Computed values

According to r²SCAN, CoNi3Si4Zr4 in Pm has an electronic density of states near the Fermi level (within about 0.4 eV) of 0.559 states/eV per atom and a mixing enthalpy with respect to Pnma ZrCoSi and Pnma ZrNiSi of 4.923 meV/atom.
At the LDA level, Al2AsInN2 in Cm shows an electronic density of states near the Fermi level (within about 0.4 eV) of 0.061 states/eV per atom.
According to BEEF-vdW, Au3Cu3Y8Zn2 in I4/mmm has an electronic density of states near the Fermi level (within about 0.4 eV) of 0.763 states/eV per atom.
According to HSE06, a neutral vacant aluminum site (10-fold site) in Al8Fe4La in I4/mmm (26-atom supercell) has an electronic density of states near the Fermi level (within about 0.4 eV) of 0.294 states/eV per atom, a spin polarisation in the vicinity of the Fermi level of -18.77 % and a largest single-site spin moment (m_max) of 2.803 μ_B.
At the r²SCAN level, mercury-site lead in Hg3Ta in Pm-3m (x_Pb = 8.33%) shows an electronic density of states near the Fermi level (within about 0.4 eV) of 0.318 states/eV per atom.
At the HSE06 level, Cr7Nb in C2/m shows an electronic density of states near the Fermi level (within about 0.4 eV) of 0.416 states/eV per atom.
According to LDA, W substituting for Mo in TiMoS2Te2 in P-6m2 (1 in 4) has an electronic density of states near the Fermi level (within about 0.4 eV) of 0.566 states/eV per atom, a net magnetic moment of the simulation cell (spin only) of 0.000 μ_B and a largest single-site spin moment (m_max) of 0.000 μ_B.
At the PBEsol level, Zr2Ti4NbN7 in Immm shows an electronic density of states near the Fermi level (within about 0.4 eV) of 0.407 states/eV per atom.
According to r²SCAN, a neutral hafnium interstitial in HfMg3Zr12 in P4/mmm (32-atom supercell) has an electronic density of states near the Fermi level (within about 0.4 eV) of 1.085 states/eV per atom.
According to HISS+SOC, BiCoLa4Sb in Amm2 has an electronic density of states near the Fermi level (within about 0.4 eV) of 0.518 states/eV per atom and a mixing enthalpy with respect to Cmmm La4CoBi2 and Cmmm La4CoSb2 of 0.736 meV/atom.
At the LDA level, zinc-site indium in Ag2F5Zn in Cc (1 in every 4 substituted) (remark: doubtful: the average over energy may be far from the value at the Fermi level itself, and can even change the other way) shows an electronic density of states near the Fermi level (within about 0.4 eV) of 0.472 states/eV per atom.
According to HISS, AsN2SZr4 in P-6m2 has an electronic density of states near the Fermi level (within about 0.4 eV) of 0.306 states/eV per atom.
At the HSE06 level, Bi substituting for Sn in Cu2Sn in P4/nmm (1 in 8) shows an electronic density of states near the Fermi level (within about 0.4 eV) of 0.269 states/eV per atom.
At the r²SCAN level, a neutral vacant tantalum site (site 2 of 2) in C6Ta3Ti2W in P-1 (24-atom supercell) shows an electronic density of states near the Fermi level (within about 0.4 eV) of 0.261 states/eV per atom.
At the OFR2 level, Bi substituting for Sb in La6RhSb2 in P31m (1 in 6) shows an electronic density of states near the Fermi level (within about 0.4 eV) of 1.182 states/eV per atom.
At the PBEsol level, AgLaMg2 in F-43m shows an electronic density of states near the Fermi level (within about 0.4 eV) of 0.585 states/eV per atom.
According to HSE06, a neutral Ba interstitial in BaPt2Ga2 in I4/mmm (25-atom cell) has an electronic density of states near the Fermi level (within about 0.4 eV) of 0.361 states/eV per atom.
According to mBEEF, a neutral vacant lanthanum site (7-fold site) in BrLa5Sn3 in P6_3/mcm (36-atom supercell) has an electronic density of states near the Fermi level (within about 0.4 eV) of 0.724 states/eV per atom.
According to PBEsol, Ag4SrZn in P-6m2 has an electronic density of states near the Fermi level (within about 0.4 eV) of 0.387 states/eV per atom, a G_H of 27.53 GPa, an isotropic Young's modulus in the Voigt–Reuss–Hill (VRH) scheme of 73.63 GPa, a C11 of 107.7 GPa, a C12 of 47.67 GPa and a C13 of 61.83 GPa.
At the r²SCAN level, neutral antisite tungsten on the molybdenum sublattice in Al3MoN6W2 in P3m1 (48-atom supercell) (remark: doubtful: the cells may differ in a second way, such as a distortion that only some of them made, so their differences needn't come from the stated change) shows an electronic density of states near the Fermi level (within about 0.4 eV) of 0.294 states/eV per atom, a net magnetic moment of the simulation cell (spin only) of 0.000 μ_B and a largest single-site spin moment (m_max) of 0.000 μ_B.
According to r2SCAN+SOC, a neutral vacant gallium site (next to 2 Fe and 9 Ga) in FeGa12Mn in Amm2 (28-atom supercell) has an electronic density of states near the Fermi level (within about 0.4 eV) of 0.337 states/eV per atom.
According to r²SCAN, carbon-site boron (next to 3 Mo and 1 Ta) in C3MoSiTa in P3m1 (1 in every 12 substituted) (remark: doubtful: the average over energy may be far from the value at the Fermi level itself, and can even change the other way) has an electronic density of states near the Fermi level (within about 0.4 eV) of 0.415 states/eV per atom.
At the PBEsol level, Co4Mn2PdPt2 in C2/m shows an electronic density of states near the Fermi level (within about 0.4 eV) of 1.308 states/eV per atom, a spin polarisation in the vicinity of the Fermi level of -18.09 %, a highest zone-center phonon frequency of the computed cell of 266.9 cm^-1, a largest single-site spin moment (m_max) of 3.135 μ_B and a mixing enthalpy with respect to C2/m Co4Pd3Mn2 and C2/m Co4Pt3Mn2 of -4.466 meV/atom.
At the GAM level, Al2FeMn in P4/mmm shows an electronic density of states near the Fermi level (within about 0.4 eV) of 1.052 states/eV per atom, a spin polarisation in the vicinity of the Fermi level of -50.41 % and a largest single-site spin moment (m_max) of 3.203 μ_B.
According to LDA, a neutral vacant tin site (next to 8 Ag and 4 Cu) in Ag5Cu6NiSn4 in Pm (32-atom supercell) has an electronic density of states near the Fermi level (within about 0.4 eV) of 0.345 states/eV per atom.
At the PBEsol level, tungsten-site chromium in Al2Ti3W in P4/mmm (1 in every 4 substituted) shows an electronic density of states near the Fermi level (within about 0.4 eV) of 0.725 states/eV per atom.
At the r²SCAN level, phosphorus-site chlorine (next to 3 Mn and 6 Rh) in MnPRh in P-62m (1 in every 9 substituted) shows an electronic density of states near the Fermi level (within about 0.4 eV) of 0.484 states/eV per atom, a spin polarisation in the vicinity of the Fermi level of -1.77 %, a net magnetic moment of the simulation cell (spin only) of 33.16 μ_B and a largest single-site spin moment (m_max) of 3.981 μ_B.
According to optPBE-vdW, CoPt2W in Cmcm has an electronic density of states near the Fermi level (within about 0.4 eV) of 0.938 states/eV per atom, a spin polarisation in the vicinity of the Fermi level of -17.46 % and a largest single-site spin moment (m_max) of 0.470 μ_B.
According to r²SCAN, yttrium-site lanthanum (5-fold site) in Co2SiY5 in Fmmm (1 in every 20 substituted) has an electronic density of states near the Fermi level (within about 0.4 eV) of 0.894 states/eV per atom.
According to N12, a neutral vacant nickel site in Ni2Pt3Y in P6/mmm (36-atom supercell) has an electronic density of states near the Fermi level (within about 0.4 eV) of 0.907 states/eV per atom.
At the r2SCAN+SOC level, HfN8Zr7 in C2/m shows an electronic density of states near the Fermi level (within about 0.4 eV) of 0.326 states/eV per atom.
According to LDA, Ir3Sc2Ti2 in C2/m has an electronic density of states near the Fermi level (within about 0.4 eV) of 0.502 states/eV per atom.